DFT results

| crystal | case | functional | remark | longitudinal acoustic velocity along c (open circuit) [km/s] |
|---|---|---|---|---|
| wurtzite GaN with Y on 8.33% of the cation sites | (0001) film at +1% biaxial strain, one quasi-random Ga44Y4N48 cell | LDA | not checked against measurements | 7.42 |
| wurtzite AlN with Gd on 41.7% of the cation sites | stress-free, one quasi-random Al28Gd20N48 cell | HSE06 | - | 6.28 |